First-principles data

Crystal, Symmetry, Method, Formation energy [eV per atom]
CsAuHgO2, Cmme, r2SCAN, -0.65